DFT results

SOGGA predicts that a neutral fluorine self-interstitial (F_i) in F6MgO2V2 (space group #5) (supercell size: 33 atoms) has a total magnetic moment per cell of 5.001 μ_B and a max. atomic spin moment ms of 0.957 μ_B. HSE06 gives an InPd2Ti(110) slab (space group #225) (9.0 Å thick) a workfunction of 4.14 eV. PBEsol predicts that InRuSiZr6 (space group #174) has a longitudinal sound velocity vl (polycrystalline) of 5.044 km/s, a transverse wave speed cT in a polycrystalline solid of 2.600 km/s and a ΘD (elastic) of 318.4 K. PBEsol gives AuCd2GaO4 (space group Aem2) an enthalpy of formation of -0.95 eV/atom. HSE06 predicts that the (100) surface of AgInS2 (space group Pmn21) (4.1 Å film) has an ionization energy of 6.17 eV. BEEF-vdW predicts that a neutral Y vacancy in Y6In2O (space group Fm-3m) (36-atom cell) has an electronic density of states near the Fermi level (within about 0.4 eV) of 0.899 states/eV per atom. PBEsol gives a CCaFO3Rb(11-20) slab (space group #187) (7.7 Å thick) a computed bandgap of 3.91 eV. PBEsol+D3 predicts that an Al3InP2Sb2(11-20) slab (space group #160) (6.3 Å thick) (remark: doubtful: it includes the strain energy of another functional's geometry) has a surface energy per unit area of 0.84 J/m^2.